Computed values

According to r2SCAN with HSE06 band edges, interstitial C in wurtzite ZnO in P63mc (in the growth that favours it most, with chemical potentials relative to the elements of 0 eV for C) (remark: a lower state may be missing; an unsure finite-size correction; not checked against measurements) has a formation energy with Fermi level at valence band top (charge +4) of -1.52 eV.
At the r2SCAN with HSE06 band edges level, a silicon-for-oxygen substitution in ordered Hf$_{0.5}$Zr$_{0.5}$O$_2$ in No. 4 (an ordered alloy, on the 2a site with 2 Zr + 1 Hf + 1 O neighbours at a mean 2.21 Å, in the growth that favours it most, with chemical potentials relative to the elements of -0.02 eV for Si and -4.64 eV for O) (remark: not checked against measurements) shows a formation energy with Fermi level at valence band top (charge +3) of -5.09 eV, a formation energy with Fermi level at valence band top (charge +2) of -2.08 eV, a formation energy with Fermi level at valence band top (charge +1) of 1.73 eV, a formation energy with Fermi level at valence band top (charge 0) of 5.64 eV, a formation energy with Fermi level at valence band top (charge -1) of 10.32 eV and a formation energy with Fermi level at valence band top (charge -2) of 14.68 eV.
At the r2SCAN with HSE06 band edges level, a phosphorus-for-dysprosium substitution in C-type Dy$_2$O$_3$ (on the 8a site with 6 O neighbours at a mean 2.28 Å, with chemical potentials relative to the elements of 0 eV for P and 0 eV for Dy) (remark: the guest's 4f shell is frozen; not checked against measurements) shows a formation energy with Fermi level at valence band top (charge +2) of 0.33 eV, a formation energy with Fermi level at valence band top (charge +1) of 4.09 eV, a formation energy with Fermi level at valence band top (charge 0) of 6.80 eV and a formation energy with Fermi level in mid gap of 5.78 eV.
At the r2SCAN with HSE06 band edges level, an aluminum interstitial in FeSi-type RuSi in No. 198 (in the growth that favours it most, with chemical potentials relative to the elements of -1.06 eV for Al) (remark: an unsure finite-size correction; a lower state may be missing; not checked against measurements) shows a formation energy with Fermi level at valence band top (charge +3) of 4.04 eV, a formation energy with Fermi level at valence band top (charge +2) of 4.39 eV and a formation energy with Fermi level in mid gap of 5.13 eV.
According to r2SCAN+rVV10 with HSE06 band edges, a tungsten-for-aluminum substitution in zincblende AlSb (in the growth that favours it most, with chemical potentials relative to the elements of 0 eV for W and -0.48 eV for Al) (remark: not checked against measurements) has a formation energy with Fermi level at valence band top (charge +1) of 2.94 eV, a formation energy with Fermi level at valence band top (charge 0) of 3.89 eV, a formation energy with Fermi level at valence band top (charge -1) of 5.27 eV, a formation energy with Fermi level at valence band top (charge -2) of 7.33 eV, a formation energy with Fermi level at valence band top (charge -3) of 9.78 eV and a formation energy with Fermi level in mid gap of 3.81 eV.
According to hybrid DFT (HSE06), a ruthenium interstitial in tetragonal PbTiO$_3$ (with the pure elements as reservoirs) (remark: a lower state may be missing; a hybrid suits this metal reservoir poorly; not checked against measurements) has a formation energy with Fermi level at valence band top (charge 0) of 2.78 eV.
At the r2SCAN+rVV10 with HSE06 band edges level, a tantalum-for-molybdenum substitution in rhombohedral MoS$_2$ (in the growth that favours it most, with chemical potentials relative to the elements of -3.19 eV for Ta and -2.54 eV for Mo) (remark: not checked against measurements) shows a formation energy with Fermi level at valence band top (charge -1) of 0.20 eV and a formation energy with Fermi level in mid gap of -0.51 eV.
According to r2SCAN+rVV10 with HSE06 band edges, a ruthenium interstitial in monoclinic As$_2$Se$_3$ in No. 14 (in the growth that favours it most, with chemical potentials relative to the elements of -1.39 eV for Ru) (remark: a lower state may be missing; an unsure finite-size correction; not checked against measurements) has a formation energy with Fermi level at valence band top (charge +4) of 1.51 eV.
At the r2SCAN with HSE06 band edges level, a chromium interstitial in c-BN (in the growth that favours it most, with chemical potentials relative to the elements of 0 eV for Cr) (remark: a lower state may be missing; an unsure finite-size correction; not checked against measurements) shows a formation energy with Fermi level at valence band top (charge +3) of 8.52 eV and a formation energy with Fermi level at valence band top (charge +2) of 8.82 eV.
According to r2SCAN with HSE06 band edges, a gallium-for-silicon substitution in 4H-SiC in No. 186 (on the 2b site with 4 C neighbours at a mean 1.89 Å, in the growth that favours it most, with chemical potentials relative to the elements of 0 eV for Ga and -0.59 eV for Si) (remark: not checked against measurements) has a formation energy with Fermi level at valence band top (charge 0) of 2.36 eV, a formation energy with Fermi level at valence band top (charge -1) of 2.73 eV and a formation energy with Fermi level in mid gap of 1.16 eV.
At the r2SCAN with HSE06 band edges level, a phosphorus-for-fluorine substitution in sellaite (MgF$_2$) (in the growth that favours it most, with chemical potentials relative to the elements of -0.18 eV for P and -5.14 eV for F) (remark: not checked against measurements) shows a formation energy with Fermi level at valence band top (charge +1) of 0.34 eV, a formation energy with Fermi level at valence band top (charge 0) of 5.33 eV, a formation energy with Fermi level at valence band top (charge -1) of 12.02 eV, a formation energy with Fermi level at valence band top (charge -2) of 19.87 eV and a formation energy with Fermi level in mid gap of 5.08 eV.
At the r2SCAN+rVV10 with HSE06 band edges + a hydrogenic model with r2SCAN's band mass level, a boron interstitial in zincblende InSb (in the growth that favours it most, with chemical potentials relative to the elements of 0 eV for B) (remark: an unsure finite-size correction; a lower state may be missing; not checked against measurements) shows a formation energy with Fermi level at valence band top (charge 0) of 3.54 eV.
At the r2SCAN with HSE06 band edges level, a chlorine interstitial in alpha-Al$_2$O$_3$ (in the growth that favours it most, with chemical potentials relative to the elements of -1.2 eV for Cl) (remark: a lower state may be missing; an unsure finite-size correction; not checked against measurements) shows a formation energy with Fermi level at valence band top (charge +3) of 3.27 eV.
According to r2SCAN+rVV10 with HSE06 band edges, a lanthanum-for-molybdenum substitution in 2H-MoSe$_2$ in No. 194 (in the growth that favours it most, with chemical potentials relative to the elements of -5.51 eV for La and -1.67 eV for Mo) (remark: not checked against measurements) has a formation energy with Fermi level at valence band top (charge -1) of 5.47 eV, a formation energy with Fermi level at valence band top (charge -2) of 6.26 eV, a formation energy with Fermi level at valence band top (charge -3) of 7.46 eV and a formation energy with Fermi level in mid gap of 4.77 eV.
At the r2SCAN+rVV10 with HSE06 band edges level, a phosphorus-for-gallium substitution in zincblende GaSb (in the growth that favours it most, with chemical potentials relative to the elements of -0.61 eV for P and -0.42 eV for Ga) (remark: an unsure finite-size correction; not checked against measurements) shows a formation energy with Fermi level at valence band top (charge +2) of 1.73 eV, a formation energy with Fermi level at valence band top (charge +1) of 1.89 eV, a formation energy with Fermi level at valence band top (charge 0) of 2.40 eV, a formation energy with Fermi level at valence band top (charge -1) of 3.50 eV, a formation energy with Fermi level at valence band top (charge -2) of 4.51 eV and a formation energy with Fermi level in mid gap of 2.33 eV.
At the r2SCAN with HSE06 band edges level, an indium-for-beryllium substitution in wurtzite BeO in No. 186 (in the growth that favours it most, with chemical potentials relative to the elements of -0.02 eV for In and -2.88 eV for Be) (remark: not converged with the cell's size; not checked against measurements) shows a formation energy with Fermi level at valence band top (charge +1) of -0.46 eV, a formation energy with Fermi level at valence band top (charge 0) of 5.99 eV, a formation energy with Fermi level at valence band top (charge -1) of 12.79 eV, a formation energy with Fermi level at valence band top (charge -2) of 22.01 eV and a formation energy with Fermi level in mid gap of 4.32 eV.
According to r2SCAN with HSE06 band edges, B on Ti's site in rutile TiO2 in P42/mnm (in the growth that favours it most, with chemical potentials relative to the elements of -4.7 eV for B and -7.76 eV for Ti) (remark: not checked against measurements) has a formation energy with Fermi level at valence band top (charge +3) of -0.02 eV, a formation energy with Fermi level at valence band top (charge +2) of 0.80 eV, a formation energy with Fermi level at valence band top (charge +1) of 2.37 eV, a formation energy with Fermi level at valence band top (charge -1) of 3.01 eV and a formation energy with Fermi level in mid gap of 1.32 eV.
At the r2SCAN with HSE06 band edges level, an arsenic interstitial in B-Ta$_2$O$_5$ (in the growth that favours it most, with chemical potentials relative to the elements of 0 eV for As) (remark: a lower state may be missing; an unsure finite-size correction; not checked against measurements) shows a formation energy with Fermi level at valence band top (charge +5) of -11.21 eV, a formation energy with Fermi level at valence band top (charge +4) of -7.98 eV and a formation energy with Fermi level in mid gap of 0.64 eV.
At the r2SCAN+rVV10 with HSE06 band edges + a hydrogenic model with r2SCAN's band mass level, a chlorine-for-tellurium substitution in tellurantimony (Sb$_2$Te$_3$) (on the 3a site with 6 Sb neighbours at a mean 3.17 Å, in the growth that favours it most, with chemical potentials relative to the elements of -1.46 eV for Cl and -0.22 eV for Te) (remark: an unsure finite-size correction; not checked against measurements) shows a formation energy with Fermi level at valence band top (charge 0) of 0.62 eV.
According to r2SCAN with HSE06 band edges, a gallium-for-scandium substitution in C-type Sc$_2$O$_3$ (on the 8a site with 6 O neighbours at a mean 2.12 Å, in the growth that favours it most, with chemical potentials relative to the elements of -3.57 eV for Ga and -8.01 eV for Sc) (remark: a lower state may be missing; not checked against measurements) has a formation energy with Fermi level at valence band top (charge 0) of 0.43 eV, a formation energy with Fermi level at valence band top (charge -2) of 11.02 eV and a formation energy with Fermi level in mid gap of 0.43 eV.
According to r2SCAN with HSE06 band edges + a polaron self-interaction correction, a strontium-for-gallium substitution in ZnInGaO$_4$ in No. 160 (in the growth that favours it most, with chemical potentials relative to the elements of -5.3 eV for Sr and -3.76 eV for Ga) (remark: not converged with the cell's size; not checked against measurements) has a formation energy with Fermi level at valence band top (charge 0) of 3.29 eV.
At the r2SCAN with HSE06 band edges level, a molybdenum-for-gallium substitution in wurtzite GaN (in the growth that favours it most, with chemical potentials relative to the elements of -0.16 eV for Mo and -0.27 eV for Ga) (remark: an unsure finite-size correction; not checked against measurements) shows a formation energy with Fermi level at valence band top (charge +3) of -2.29 eV.
At the r2SCAN with HSE06 band edges level, interstitial Al in Si2ON2 in Cmc21 (in the growth that favours it most, with chemical potentials relative to the elements of -1.27 eV for Al) (remark: a lower state may be missing; not checked against measurements) shows a formation energy with Fermi level at valence band top (charge +1) of 2.01 eV, a formation energy with Fermi level at valence band top (charge -2) of 15.71 eV and a formation energy with Fermi level in mid gap of 5.32 eV.
At the r2SCAN+rVV10 with HSE06 band edges level, S on Te's site in trigonal Te in P3121 (in the growth that favours it most, with chemical potentials relative to the elements of 0 eV for S and 0 eV for Te) (remark: an unsure finite-size correction; not checked against measurements) shows a formation energy with Fermi level at valence band top (charge 0) of 0.23 eV, a formation energy with Fermi level at valence band top (charge -2) of 1.92 eV and a formation energy with Fermi level in mid gap of 0.23 eV.